Relaxed structures from a DFT study of the gas-phase protolysis SiHF(CH3)2 + HF → SiHF2CH3 + CH4

They can include metastable forms and fragments. Learned potentials proposed many of the starting structures.

A free molecule (2 C, 1 F, 7 H and 1 Si atoms, singlet), relaxed in ωB97X-D3(BJ):
11
pbc="F F F"
C 1.27 -0.936 0.045
H 0.778 -1.919 0.118
H 1.598 -0.794 -0.997
H 2.164 -0.954 0.688
Si 0.101 0.412 0.561
H -0.31 0.236 1.979
C -1.387 0.52 -0.545
H -1.972 -0.413 -0.494
H -1.087 0.678 -1.593
H -2.044 1.351 -0.246
F 0.889 1.82 0.484
